Calculated properties

We ran ωB97M-V without VV10//ωB97X-D3(BJ) on gaseous Rh(C2H4)2 (name: bis(ethylene)rhodium) and found that its total dipole moment is 0.00 D.
When gaseous GeCl2(NCMe) (NCMe: acetonitrile) is calculated with PBE0-D3(BJ), the permanent dipole moment is 7.49 D, the energy of the highest-lying occupied molecular orbital is -7.07 eV, the calculated HOMO–LUMO gap is 6.24 eV, the zero-point vibrational energy is 127.8 kJ mol⁻¹, the standard molar entropy S°_m(298 K) is 421 J/(mol K) and the calculated harmonic wavenumber of the strongest IR absorption band is 345 cm⁻¹.
We ran ωB97M-V without VV10//ωB97X-D3(BJ) on gaseous c-C4F8 (name: octafluorocyclobutane) and found that its total dipole moment is 0.00 D and its mean electronic polarisability at zero frequency is 7.91 Å³.
We ran PBE0-D3(BJ) on gaseous InH2(NCO) and found that its permanent dipole moment is 3.95 D, its energy of the highest-lying occupied molecular orbital is -8.02 eV, its calculated HOMO–LUMO gap is 5.90 eV, its zero-point vibrational energy is 65.4 kJ mol⁻¹, its standard molar entropy S°_m(298 K) is 322 J/(mol K) and its calculated harmonic wavenumber of the strongest IR absorption band is 2329 cm⁻¹.
When an isolated pair of neutral Ne and Te atoms (lowest electronic state found, positive if the Te end is positive) is calculated with scalar-relativistic r2SCAN, the dipole moment at a separation of 0.5 Å is 2.49 D, the dipole moment at a separation of 0.6 Å is 1.73 D, the dipole moment at a separation of 0.7 Å is -1.88 D, the dipole moment at a separation of 0.8 Å is -4.98 D, the dipole moment at a separation of 0.9 Å is -4.09 D and the dipole moment at a separation of 1 Å is -4.03 D.
We ran PBE0-D3(BJ) on gaseous HI and found that its permanent electric dipole moment is 0.47 D, its highest occupied molecular orbital (HOMO) level is -7.96 eV, its calculated HOMO-LUMO gap is 6.98 eV, its ZPE is 14.0 kJ mol⁻¹ and its S° at 298 K is 206 J/(mol K).
When gaseous [VPh4]2 is calculated with PBE0-D3(BJ) (remark: a ground state's spin is unsure), the permanent dipole moment is 0.01 D, the energy of the highest-lying occupied molecular orbital is -6.01 eV, the calculated HOMO–LUMO gap is 3.39 eV, the zero-point vibrational energy is 1898.8 kJ mol⁻¹, the standard molar entropy S°_m(298 K) is 1104 J/(mol K) and the calculated harmonic wavenumber of the strongest IR absorption band is 714 cm⁻¹.
We ran scalar-relativistic r2SCAN on an isolated neutral Al–Br atom pair (most stable electronic state found, plus sign indicates excess positive charge on the Br side) and found that its dipole moment at a separation of 0.2 Å is -0.21 D, its dipole moment at a separation of 0.25 Å is 0.30 D, its dipole moment at a separation of 0.3 Å is -0.99 D, its dipole moment at a separation of 0.35 Å is 1.00 D, its dipole moment at a separation of 0.4 Å is 1.20 D and its dipole moment at a separation of 0.45 Å is 2.98 D.